1. V_O near the orthorhombic HfO$_{2}$(100)/amorphous SiO$_{2}$ interface, 2.1 Å from interface 2 in a-SiO$_{2}$, coordinated by 2 Si: hybrid DFT (HSE06) (remark: one site in one model; a metastable level; not converged with the cell's size; this method missed its lab check; includes rebonding) vertical charge transition level (+2 → +1, at the charge-+2 geometry) above the valence band edge of orthorhombic HfO$_{2}$ 5.67 eV, reorganisation energy released in charge state +1 after vertical charge transition from +2 3.24 eV, 1D configuration coordinate offset ΔQ, charge states +2/+1 19.9 amu^½ Å